First-principles data

* fluorinated (1̄11) face of monoclinic-phase HfO₂ carrying 18.3 fluorine atoms per square nanometer, surface Hf atom (bonded to 4 F and 4 O; 2.2 Å below the adsorbate-free surface's top heavy atom; one of 2 alike) beside intact adsorbed CoCp(CO)2, coverage 0.76 per nm²: r2SCAN ΔSCF on r2SCAN+rVV10 geometries (remark: its lab check passed, but had no case like this; the surface is metastable, as it has a lower form; a bond of the surface opens; less sure, as electrons probably drifted into a level that the hole pulls down; less sure for a transition metal in a compound) Hf 4f7/2 binding energy shift relative to the substrate peak 0.95 eV, final-state component of the Hf 4f7/2 CLS (referenced to the substrate line) 0.35 eV